Simulation summary

crystal & case & theory & remark & log10(D [cm²/s]) (q = +1, T = 100 °C) & log10(D [cm²/s]) (q = +1, T = 200 °C) & log10(D [cm²/s]) (q = +1, T = 300 °C) & log10(D [cm²/s]) (q = +1, T = 400 °C) \\
\hline
H_i in amorphous InGaZnO4 generated with a cooling rate of 3 K/ps & mean value over samples & HSE06 (relaxed in HSE06) + transition-state theory with r2SCAN prefactors & a learned potential made the glass; the activation energy is too high, to judge by measurements & -17.9 & -14.4 & -12.1 & -10.5 \\